Calculated properties

Nb4CrN5 (I4/m, No. 87), (001) surface plane, film thickness 8.6 Å by r²SCAN -> surface formation energy 1.43 J/m²
CoPt2Ni (R-3m, No. 166), (11-20) surface plane, film thickness 8.0 Å by PET-OMat-S (machine-learned potential) -> surface formation energy 2.22 J/m²
CdInPSe (R3m, No. 160), (11-20) surface plane, film thickness 4.2 Å by HSE06 -> surface formation energy 0.39 J/m²
RuPd5GeSi2 (Amm2, No. 38), (110) surface plane, film thickness 6.9 Å by PET-OMAD-S (machine-learned potential) -> surface formation energy 1.74 J/m²